Calculated properties

Within RPBE ΔSCF on r2SCAN+rVV10 geometries, a surface Pd atom (bonded to 9 Pd, and to O of the adsorbate; level with the adsorbate-free surface's top heavy atom; one of 3 alike) beside reacted H2O2 (split into 2 × OH (on Pd)) on clean Pd(111) surface (θ = 0.95 nm⁻²) (remark: other products may be lower) is found to have an E_B(Pd 3d5/2) (E_F = 0, calibrated to one experimental line) of 335.27 eV and a Pd 3d5/2 core-level shift with respect to the substrate line of 0.18 eV.